Formula	Symmetry	Case	Theory	Volume [Å³/atom]
ZnGa2SnN4	Cmc2_1	-	DFT (r2SCAN)	12.4
ordered In1.5Ga0.5O3	R3	-	DFT (r2SCAN)	11.9
Ni4N	Pm-3m	-	DFT (r2SCAN)	10.1
RhIrSi2	P2_1	no spin	DFT (r2SCAN)	13.0
UO2(ClO4)2	P-1	-	r²SCAN+rVV10	14.0
Y4Bi3Sb	Pm-3m	-	r²SCAN+rVV10	30.8
Ca3Ga2Te2O12	P1	-	DFT (r2SCAN)	11.6
Zn8Ge6IrNbO24	P-1	-	r²SCANh	9.5
Ti5Ta3N8	Im-3m	-	DFT (r2SCAN)	9.9
NaNdS2	R-3m	-	r²SCAN+rVV10	24.1
ordered SnSe0.5S1.5	R-3m	-	r²SCAN+rVV10	24.1
Ni3InSbS2	R-3m	-	DFT (r2SCAN)	16.2
Mg9In14GeS32	R3m	-	DFT (r2SCAN)	22.2
La47RuAl16	I4/mmm	-	DFT (PBEsol)	28.9
Ba4Mn3Hf(PO4)8	C2/m	-	r²SCAN+U	13.5
La12OCl34	Pm	-	DFT (r2SCAN)	27.4
Ca7Co8N8	P-4m2	-	DFT (r2SCAN)	15.3
NbMo6S8	P1	-	DFT (r2SCAN)	18.7
Ga2Sb4O9	P-42_1c	-	r²SCAN+rVV10	13.3
CoTeS	Pca2_1	-	DFT (r2SCAN)	17.8
Bi2Zn3S6	I-43m	-	r²SCAN+rVV10	25.4
CuZn2BS4	I-42m	-	hybrid DFT (HSE06)	17.0
ZrNiSiTe	P4/nmm	-	DFT (r2SCAN)	17.8
MgVO2	P4/m	-	hybrid DFT (HSE06)	9.6